Simulation summary

| crystal | case | functional | remark | nuclear quadrupole coupling constant C_Q of ¹⁷O [MHz] | quadrupole asymmetry parameter η |
|---|---|---|---|---|---|
| amorphous InGaZnO4 | O atom (bonded to 3 In and 1 Ga at 1.90 to 2.28 Å), defect-free, quenched sample 2 | r2SCAN | such values missed their lab check; a learned potential made the glass | 3.12 | 0.77 |